First-principles data

* cubic AlY₃ (Pm-3m, no. 221), (111) face, 8.2 Å slab: r2SCAN meta-GGA surface energy 1.06 J/m2